Calculated properties

[HSE06 (relaxed in HSE06)] an interstitial O2 molecule in amorphous InGaZnO4 (cooled at 3 K/ps), at a site beside a void where it rests at charge 0 as a triplet O2 molecule, with O bonded to no metal, and O bonded to no metal (remark: a learned potential made the glass; not checked against measurements, and a related check on crystals missed; one site in one model): transition level below conduction band (0/-2) = 0.51 eV, transition level below conduction band (0/-1) = 0.63 eV, transition level below conduction band (-1/-2) = 0.38 eV